First-principles data

[rev-vdW-DF2] AbA BaB AbA configuration of a MoS₂/WS₂/MoS₂ heterostack (bottom → top), sites lettered from the bottom, anions in capitals, strained to a common lattice (remark: not checked against measurements): van der Waals gap between the facing atomic planes of layers 1 and 2 from the bottom = 3.053 Å, van der Waals gap between the facing atomic planes of layers 2 and 3 from the bottom = 3.053 Å
[r2SCAN on HSE06 geometries] monoclinic hafnium oxide, missing oxygen atom (VO), charge -2, spin 1, on the O site with 4 Hf at a mean 2.20 Å, about C1 symmetry, nucleus: Hf with 6 O at 2.10 to 2.26 Å, with the most spin (remark: the ground state is unsure): Voronoi spin population of the atom = 0.362 electrons
[r²SCAN] interstitial O solute at the Σ9 symmetric tilt grain boundary with boundary plane (221) and tilt axis [11̄0] in the CsCl-type phase of RuAl, 1.25 solute atoms per nm² (remark: not checked against measurements): E_seg (best site, relative to the matching site in bulk RuAl, negative if bound) = -1.29 eV
[HSE06 ΔSCF on r2SCAN+rVV10 geometries] a-Al₂O₃ (7.2 OH/nm²), C atom (bonded to 2 H, and to O and Al of the surface) of intact adsorbed CH2, coverage 0.90 per nm² (remark: not checked against measurements; one small patch, and a learned potential made the glass; the surface is metastable, as it has a lower form; at best metastable, as a reacted form is lower; a bond of the surface opens): C 1s binding energy shift relative to C bonded to 4 H in gas-phase CH₄ = -0.38 eV
[LDA on r2SCAN+rVV10 geometries] Yb in place of Hf at the 180° domain wall on (010) in polar orthorhombic (Pca21) Hf0.5Zr0.5O2, with the tetragonal pattern reversed and the polar layers in register, which is locally Pbca, cations ordered in planes that alternate along c, charge -1, defect at (0, 0, 0) of the non-polar parent's cell, one defect per 53 Å² of wall, wall moving with oxygen crossing the cation plane (remark: not checked against measurements; uncorrected for its images' field, which can attract the wall): E_b (wall step through the defect, easier direction) = 0.830 eV, activation energy of the single wall step that crosses the defect, taken in the harder direction = 0.864 eV, overall energy barrier for the domain wall to pass the defect, easier direction = 0.833 eV, overall energy barrier for the domain wall to pass the defect, harder direction = 0.864 eV
[CCSD(T)//PBE0-D3(BJ)] gas-phase reaction ZrCl4(py) → ZrCl4 + pyridine, py: pyridine (remark: not checked against measurements): enthalpy of bond dissociation at 298 K = 97.6 kJ/mol
[CCSD(T)//ωB97X-D3(BJ)] gaseous InMe(nBu), name: butyl(methyl)indium (remark: not checked against measurements): first vertical ionization energy = 6.52 eV, adiabatic IE = 5.55 eV, vertical first electron affinity = 0.87 eV, adiabatic electron affinity E_ea = 1.37 eV, vertical electron detachment energy of the anion = 1.56 eV
[ωB97M-V//PBE0-D3(BJ)] the gas-phase reaction GeF3 → GeF2 + F: enthalpy of bond dissociation at 298 K = 272.7 kJ/mol, reaction free energy at 298 K and 1 bar = 234 kJ/mol, reaction free energy at 500 K and 1 bar = 208 kJ/mol, reaction free energy at 700 K and 1 bar = 181 kJ/mol
[r2SCAN on r2SCAN+rVV10 geometries] clean Si(100)-p(2×2) surface with asymmetric dimers, surface Si atom (bonded to 3 Si, and to I of the adsorbate; 0.5 Å below the adsorbate-free surface's top heavy atom) beside intact adsorbed SiH2I2, coverage 0.85 per nm² (remark: at best metastable, as a reacted form is lower): Bader effective charge of silicon in the ground state = -0.15 e, Bader charge on core-ionised Si, counting the hole's positive charge = -0.95 e
[ωB97M-V//ωB97X-D3(BJ)] gaseous VOF2⁻, anion of: difluorooxovanadium: ground-state multiplicity = 3
[LDA on r2SCAN geometries] silicon carbide in P6₃mc, No. 186, single Shockley fault with Zhdanov notation (3,1) on (0001), 4H polytype, Zhdanov numbers counted towards the Si face, with 2×10²⁰ free holes per cm³ (remark: not checked against measurements): planar fault energy = 17.6 mJ/m²
[rev-vdW-DF2] solid Hf(C5H5)2(CH3Se)2 (CH3Se has SMILES C[Se-]), molecular crystal, space group P41212, 4 formula units per primitive cell (remark: this method missed its lab check on differences between like compounds): zero-point energy difference (gas − solid) = -2.0 kJ/mol
[r²SCAN] tantalum disilicide in P6₂22, No. 180, vacancy-mediated copper diffusion, on Si's site, paired with a vacancy of Si (remark: not checked against measurements): solute–vacancy binding energy (positive = attractive) = -0.12 eV
[transition-state theory on optB88-vdW//r2SCAN+rVV10] bare Mo(110), reaction [C2H5O]* + Mo(cht)(CO)3 → [C2H5O]Mo(cht)(CO)2* + CO (Mo(cht)(CO)3 = tricarbonyl(cycloheptatriene)molybdenum) at a full inhibitor layer of ethanol (bound by EtOH → C2H5O* + ½ H2; 5.9 per nm²), less one molecule per cell,, 1.54 nm² cell, gas at 10 Pa (remark: not checked against measurements; from a constrained structure, not a true saddle; the reference layer relaxed to a lower form; the separated products may be too high; the top may be a constrained point on the way into the layer; with estimated vibrations): log10 of the net rate per site in s⁻¹ at 150 °C, ignoring competing reactions = -12.7, log10 of the net rate per site in s⁻¹ at 250 °C, ignoring competing reactions = -10.9, log10 of the net rate per site in s⁻¹ at 350 °C, ignoring competing reactions = -9.8
[ωB97M-V/C-PCM//B3LYP-D4] Ge(SiH₃)₂F-H + CH3CO3H reaction in water (Ge-H bond oxidation, SiGe cluster model), 3 further explicit waters, etchant at 1 mol/L, multistep oxidation (remark: this method missed its lab check; B3LYP-D4 and ωB97M-V disagree, so the saddle may be misplaced; probably too high, as this functional overestimates saddles with a long O-O bond; ωB97M-V's barriers for Ge and SiGe are far above those from measured etch rates): maximum Gibbs energy rise from the reactants or any minimum to a later transition state at 25 °C = 130.8 kJ/mol, log10 of the pseudo-first-order Eyring rate constant per bond in s⁻¹ at 25 °C and 1 mol/L etchant = -10.1
[RPBE + dilute-defect thermodynamics with r2SCAN vibrations] CuAl in C2/m, No. 12, copper-on-aluminum antisite defect (CuAl), site of multiplicity 2 and symmetry 2/m, cell with β = 125° (remark: not checked against measurements): log10 of the equilibrium defect site fraction (per lattice site) at 400 °C, on-stoichiometry = -3.3, lg c_d at thermal equilibrium, 400 °C, +0.2 at.% Al off stoichiometry, c_d per lattice site = -3.9, lg c_d at thermal equilibrium, 400 °C, +0.2 at.% Cu off stoichiometry, c_d per lattice site = -2.7